Computed values

When Ta5Nb5Mn2 (Pmm2) (Pmm2 ordering, 41% unlike pairs) is calculated with DFT-r2SCAN, the formation energy from the elements is 0.05 eV atom⁻¹.

We ran DFT-r2SCAN on RbKS5 (Cm) and found that its formation energy from the elements is -0.71 eV atom⁻¹.

When Mg5BeNiS8 (Immm) is calculated with PBE0, the mean atomic volume is 17.3 Å³ per atom.

We ran DFT (LDA) on Tl5Sn3 (P4/mmm) and found that its DOS within ~0.2 eV of EF is 0.477 states/eV per atom.

When FePtAl2 (P4/mmm) is calculated with DFT-HSE06, the DOS within ~0.2 eV of EF is 0.172 states/eV per atom, the Fermi-surface average of vF is 7.116 10⁵ m/s, the Voigt–Reuss–Hill shear modulus is 104.8 GPa, the Hill-averaged Young's modulus is 269.0 GPa, the stiffness matrix element C11 is 287.4 GPa and the stiffness matrix element C12 is 188.2 GPa.

When FeCo10Ni (Pmm2) (15 GPa) is calculated with DFT-PBEsol, the lattice parameter a is 2.412 Å, the unit-cell edge length b is 11.75 Å, the unit-cell parameter c is 4.180 Å, the volumetric mass density is 9.866 g/cm^3, the ⟨dNN⟩ is 2.393 Å and the shortest Co–neighbor distance in the first coordination shell is 2.385 Å.

When WTiSi2C4 (P3m1) (P3m1 ordering, 30% unlike pairs) is calculated with DFT-HSE06 (remark: doubtful: it includes the strain energy of another functional's geometry), the formation energy from the elements is 0.07 eV atom⁻¹.

When CaLa2GeO6 (R-3) is calculated with DFT-PBEsol, the mean atomic volume is 13.0 Å³ per atom.

We ran GAM on Cs5AgO2Te (P4/mmm) and found that its stiffness matrix element C33 is 23.63 GPa, its stiffness matrix element C44 is 4.84 GPa, its VRH Poisson's ratio is 0.328, its speed of sound (longitudinal, polycrystalline) is 2.411 km/s, its transverse acoustic velocity vT in polycrystalline form is 1.220 km/s and its elastic Debye temperature θD is 116.4 K.

When Hf5ZrS3 (R3) is calculated with DFT-HSE06, the mean atomic volume is 19.4 Å³ per atom.

When β-acetonitrile (C2H3N) (Cmc21) (at 2 GPa) is calculated with TASK, the electron band mass is 1.15 m0.

When MnFe2PtPd2 (C2/m) is calculated with DFT-PBEsol, the average distance from the Pd site to its 12 nearest neighbors is 2.689 Å.